Calculated properties

[r²SCAN] Ca3Au8In [R3m]: V/N = 21 Å³ per atom